At the PBE level, AlHf$_4$Ni$_4$Sn (P4/m, #83) (remark: doubtful: the cell and its end members may not have kept one structure) shows an energy relative to the composition-weighted average of Hf$_2$Ni$_2$Sn and Hf$_2$Ni$_2$Al in their P4/mbm forms of -8.539 meV atom⁻¹.